1. KBr2 (space group C2/m), (010) surface, 7.4 Å film: PBEsol average nearest-neighbor distance 2.859 Å, extent of the slab's atomic coordinates along the surface normal 5.361 Å, shortest interatomic contact 2.534 Å
2. YSc2S3 (space group P-3m1), (11-20) surface, 3.7 Å film: r²SCAN average nearest-neighbor distance 2.480 Å, extent of the slab's atomic coordinates along the surface normal 2.248 Å, shortest interatomic contact 2.451 Å